Q: What does Boltzmann equation in the hybrid HSE06+D3 give for PbSrO$_2$ [P2$_1$/m] (temperature: 300)?
A: The average lattice thermal conductivity at 300 K from the Boltzmann transport equation (HSE06) is 4.54 W/m·K, the lowest directional lattice thermal conductivity at 300 K from the Boltzmann transport equation with HSE06 is 1.42 W/m·K, the κ$_L$,max/κ$_L$,min at 300 K (HSE06, BTE) is 5.75, the average phonon linewidth-to-frequency ratio at 300 K from the Boltzmann transport equation with HSE06 is 3.08 % and the κ$_C$/(κ$_P$ + κ$_C$) at 300 K (phonon BTE, HSE06) is 3.98 %.

Q: What does Boltzmann equation in the hybrid HSE06 give for half-Heusler SnPdZr (temperature: 300)?
A: The average lattice thermal conductivity at 300 K from the Boltzmann transport equation (HSE06) is 16.22 W/m·K, the lowest directional lattice thermal conductivity at 300 K from the Boltzmann transport equation with HSE06 is 16.22 W/m·K, the κ$_L$,max/κ$_L$,min at 300 K (HSE06, BTE) is 1.00, the average phonon linewidth-to-frequency ratio at 300 K from the Boltzmann transport equation with HSE06 is 0.37 % and the κ$_C$/(κ$_P$ + κ$_C$) at 300 K (phonon BTE, HSE06) is 0.36 %.